Cs3RbO8 (space group C2) by OFR2 → electronic density of states near the Fermi level (within about 0.4 eV) 1.296 states/eV per atom
C4H2N2Te4 (space group P2_1/c, monoclinic), at 4.5 GPa by r2SCAN+rVV10 (remark: doubtful: it relaxed to a cell whose proportions differ from the given one's by over 8%) → electronic density of states near the Fermi level (within about 0.4 eV) 0.258 states/eV per atom
Ag2NiAu9 (space group C2/m, monoclinic) by HISS → electronic density of states near the Fermi level (within about 0.4 eV) 0.268 states/eV per atom
CsUCuSe3 (space group Cmcm, orthorhombic) by SOGGA11 → electronic density of states near the Fermi level (within about 0.4 eV) 0.884 states/eV per atom, degree of spin polarisation around E_F 97.12 %, maximum local spin moment 2.018 Bohr magnetons